Computed values

Al₃Ir₂FeZrHf₂ in #8 by r2SCAN meta-GGA -> occupation n_5d per Ir atom 8.0, normalized first moment of the occupied Ir 5d projected density of states about EF -3.26 eV, occupation n_3p per Al atom 2.3, normalized first moment of the occupied Al 3p projected density of states about EF -3.11 eV
MgLa₂Sr in #71 by r2SCAN meta-GGA -> occupation n_5d per La atom 2.7, normalized first moment of the occupied La 5d projected density of states about EF -0.72 eV, occupation n_4f per La atom 0.1, normalized first moment of the occupied La 4f projected density of states about EF -0.47 eV
Co₂Gd₂I in #187 by r2SCAN meta-GGA -> occupation n_5d per Gd atom 2.3, normalized first moment of the occupied Gd 5d projected density of states about EF -2.51 eV, occupation n_4f per Gd atom 7.0, normalized first moment of the occupied Gd 4f projected density of states about EF -5.85 eV, occupation n_3d per Co atom 7.7, normalized first moment of the occupied Co 3d projected density of states about EF -2.70 eV
CsMn3O6 in C2/m by r2SCAN+U -> occupation n_5p per Cs atom 6.0, occupied Cs 5p band center relative to the valence band maximum -7.99 eV, occupation n_3d per Mn atom 4.8, occupied Mn 3d band center relative to the valence band maximum -4.66 eV, occupation n_2p per O atom 5.0, occupied O 2p band center relative to the valence band maximum -3.98 eV
Fe₄YSb₂ in #136 by r2SCAN meta-GGA -> occupation n_4d per Y atom 2.4, normalized first moment of the occupied Y 4d projected density of states about EF -2.57 eV, occupation n_3d per Fe atom 6.8, normalized first moment of the occupied Fe 3d projected density of states about EF -2.74 eV, occupation n_5s per Sb atom 1.5, normalized first moment of the occupied Sb 5s projected density of states about EF -10.60 eV
C₆H₁₄O in #12 by r2SCAN+rVV10 -> occupation n_2p per C atom 3.0, occupied C 2p band center relative to the valence band maximum -4.24 eV, occupation n_1s per H atom 0.7, occupied H 1s band center relative to the valence band maximum -4.55 eV, occupation n_2p per O atom 4.5, occupied O 2p band center relative to the valence band maximum -2.97 eV
BiNiTe in Pmn21 by r2SCAN meta-GGA -> occupation n_5s per Te atom 1.9, normalized first moment of the occupied Te 5s projected density of states about EF -11.86 eV, occupation n_5p per Te atom 4.3, normalized first moment of the occupied Te 5p projected density of states about EF -3.68 eV
Cr₂GaTlO₈ in #164 by r2SCAN meta-GGA -> occupation n_4p per Ga atom 0.7, occupied Ga 4p band center relative to the valence band maximum -4.60 eV, occupation n_3d per Cr atom 3.9, occupied Cr 3d band center relative to the valence band maximum -3.75 eV, occupation n_2p per O atom 4.7, occupied O 2p band center relative to the valence band maximum -2.25 eV
Rh₅ZrSc₂B₂ in #127 by r2SCAN meta-GGA -> occupation n_2p per B atom 2.5, normalized first moment of the occupied B 2p projected density of states about EF -4.50 eV
IrLaSiN in #129 by r2SCAN meta-GGA -> occupation n_5d per La atom 1.7, normalized first moment of the occupied La 5d projected density of states about EF -3.38 eV, occupation n_4f per La atom 0.2, normalized first moment of the occupied La 4f projected density of states about EF -2.61 eV, occupation n_5d per Ir atom 8.1, normalized first moment of the occupied Ir 5d projected density of states about EF -3.59 eV
ZnAgKSe₂ in #67 by r2SCAN+rVV10 -> occupation n_4p per Se atom 5.1, occupied Se 4p band center relative to the valence band maximum -2.48 eV
Ti3Nb3Sb2 in R32 by r2SCAN meta-GGA -> occupation n_3d per Ti atom 2.9, normalized first moment of the occupied Ti 3d projected density of states about EF -1.40 eV, occupation n_4d per Nb atom 4.5, normalized first moment of the occupied Nb 4d projected density of states about EF -1.74 eV, occupation n_5s per Sb atom 1.4, normalized first moment of the occupied Sb 5s projected density of states about EF -10.57 eV
C5H5N3O4 in P21/c by r2SCAN+rVV10 -> occupation n_2p per N atom 2.9, occupied N 2p band center relative to the valence band maximum -5.83 eV
C₁₅H₁₉CuN₃O₂ in #2 by r2SCAN+rVV10 -> occupation n_2p per N atom 3.3, occupied N 2p band center relative to the valence band maximum -5.74 eV, occupation n_1s per H atom 0.7, occupied H 1s band center relative to the valence band maximum -6.41 eV, occupation n_3d per Cu atom 9.3, occupied Cu 3d band center relative to the valence band maximum -2.89 eV
ZnCu₂Y₂ in #127 by r2SCAN meta-GGA -> occupation n_4d per Y atom 2.4, normalized first moment of the occupied Y 4d projected density of states about EF -2.01 eV, occupation n_3d per Cu atom 9.7, normalized first moment of the occupied Cu 3d projected density of states about EF -3.47 eV, occupation n_3d per Zn atom 10, normalized first moment of the occupied Zn 3d projected density of states about EF -7.00 eV
KPbCeBr6 in P-31c by r2SCAN+U -> occupation n_3p per K atom 6.0, occupied K 3p band center relative to the valence band maximum -13.12 eV, occupation n_6s per Pb atom 2.0, occupied Pb 6s band center relative to the valence band maximum -7.06 eV, occupation n_6p per Pb atom 1.3, occupation n_5d per Ce atom 1.6